DFT results

| formula | symmetry | method | result | measured |
|---|---|---|---|---|
| RbLaPtO3 | C2/m | r²SCAN | electron density-of-states effective mass 2.1 mₑ; effective density of states in the conduction band at 300 K 7.8e+19 per cm³; CB1–CB2 separation 0.12 eV; m_h* 2.6 mₑ; valence-band density-of-states effective mass 7.1 mₑ; effective valence band density of states (300 K) 4.7e+20 per cm³ | - |
| TaSbO4 | P-1 | r²SCAN | E_above_hull 46 meV per atom; E_coh per atom 6.02 eV per atom; calculated density 7.32 g/cc; heat of formation with spin-orbit effects included -2.367 eV per atom | TaSbO4 (stibiotantalite, Pna21): density 7.583 g/cm³ (synthetic, calculated from X-ray cell) |
| NiMnO(BO3) | No. 7 | r2SCAN+U | n(O 2p) per atom summed over filled states 5.1; occupied O 2p band center relative to the valence band maximum -4.44 eV | - |
| ZrGeSi | No. 63 | r²SCAN | G-modulus 90.3 GPa; Young's modulus 218 GPa; Poisson's ratio (μ) 0.21; calculated density 6.07 g/cc; bulk modulus 123 GPa; universal elastic anisotropy (A_U) 0.19 | - |
| RbCdSbF6 | No. 143 | r2SCAN + spin-orbit coupling | SOC-induced valence-band spin splitting 2 meV; spin-orbit-induced spin splitting in the conduction band 21 meV; linear spin-splitting coefficient of the conduction band 0.22 eV Å | - |
| TaCoAl2 | No. 123 | r²SCAN | absorption cross section per particle volume (C_abs/V) for a small sphere immersed in water, 400 to 700 nm 15 μm²/μm³; absorption cross section per particle volume (C_abs/V) for a small sphere immersed in water, 700 to 1350 nm 5.3 μm²/μm³ | - |
| CaZn4Si3 | No. 123 | r²SCAN | Drude plasma energy ħΩ_p 3.60 eV; RMS Fermi velocity 7.38 ×10⁵ m/s; electrical resistivity times electron MFP 30.0 ×10⁻¹⁶ Ω m²; lowest plasma frequency ω_p 3.01 eV; maximum plasma frequency 3.86 eV; best-axis ρλ 27.4 ×10⁻¹⁶ Ω m² | - |
| Rb3CeHo3Se8 | No. 166 | r2SCAN+rVV10 | atomic volume 32 Å^3/atom | - |
| CsNaTe | No. 129 | r2SCAN+rVV10 | mean Bader charge on cesium atoms 0.73 e; mean Bader charge on sodium atoms 0.81 e; mean Bader charge on tellurium atoms -1.55 e | - |
| RbTlRhF6 | P312 | r²SCAN | nearest-neighbour bond length d(Rh–F) 1.94 Å; nearest-neighbour bond length d(Tl–F) 2.59 Å; nearest-neighbour bond length d(Rb–F) 2.83 Å | - |
| MgCu3Al9 | No. 12 | r²SCAN | nearest-neighbour bond length d(Cu–Al) 2.47 Å; smallest copper–copper separation d_min 2.47 Å; nearest-neighbour bond length d(Mg–Al) 3.14 Å | - |
| C33H24N4 | No. 1 | r2SCAN+rVV10 shifted to the HSE06 gap | static refractive index n(0) 2.01; high-frequency dielectric constant ε_∞ 4.04; RI at 589 nm 2.19; long-wavelength Δn 0.262; birefringence Δn at 589 nm 0.434; Abbe number (ν_d) 5.6 | - |
| CdZn3Al8S16 | No. 160 | r²SCAN | E_above_hull 10 meV per atom; E_coh per atom 4.09 eV per atom; calculated density 3.35 g/cc | - |
| Cs5ReO6 | C2/m | r²SCAN | nearest-neighbour bond length d(Re–O) 1.90 Å; nearest-neighbour bond length d(Cs–O) 2.85 Å | - |
| CuMnRhSe4 | No. 74 | r²SCAN | magnetic moment per atom 0.4 μB/atom | - |
| TiNiPdAu | I-4m2 | r²SCAN | titanium 3d density of states at the Fermi energy per eV per titanium atom 0.72; nickel 3d density of states at the Fermi energy per eV per nickel atom 0.25; palladium 4d density of states at the Fermi energy per eV per palladium atom 0.098; gold 5d density of states at the Fermi energy per eV per gold atom 0.081 | - |
| Rb3Pb2NpS6 | No. 12 | r2SCAN+rVV10 | formation enthalpy -1.3 eV per atom | - |
| BaFe(CO3)2 | No. 2 | r2SCAN+U | single-crystal elastic constant C44 18.0 GPa; single-crystal elastic constant C55 19.4 GPa; single-crystal elastic constant C66 45.4 GPa; single-crystal elastic constant C14 13.7 GPa; single-crystal elastic constant C15 6.9 GPa; single-crystal elastic constant C16 2.3 GPa | - |
| iron germanium sulfide (Fe2GeS4) | No. 62 | r²SCAN | AFM–PM transition temperature T_N 175 K; mean-field critical temperature 285 K; θ_CW -420 K; width of the magnon spectrum 57 meV | - |
| magnesium telluride (MgTe) | No. 63 | r2SCAN+rVV10 | ⟨V_Bader⟩(Mg) 7.3 Å3; ⟨V_Bader⟩(Te) 60.5 Å3 | - |
| Sc4Rh7Ge6 | No. 229 | r²SCAN | scandium 3d density of states at the Fermi energy per eV per scandium atom 0.55; rhodium 4d density of states at the Fermi energy per eV per rhodium atom 0.41; germanium 4s density of states at the Fermi energy per eV per germanium atom 0.026; germanium 4p density of states at the Fermi energy per eV per germanium atom 0.25 | - |
| TlNi(CO3)2 | No. 148 | r2SCAN+U | nearest-neighbour bond length d(C–O) 1.29 Å; nearest-neighbour bond length d(Ni–O) 2.06 Å; nearest-neighbour bond length d(Tl–O) 2.51 Å | - |
| Ti2V3Mn | No. 166 | r²SCAN | absorption cross section per particle volume (C_abs/V) for a small sphere immersed in water, 400 to 700 nm 9.8 μm²/μm³; absorption cross section per particle volume (C_abs/V) for a small sphere immersed in water, 700 to 1350 nm 3.2 μm²/μm³ | - |
| La3Pt4Ga7 | No. 12 | r²SCAN | reflectivity (450 nm) 52 %; reflectivity (550 nm) 60 %; reflectivity (633 nm) 63 %; reflectivity (650 nm) 63 % | - |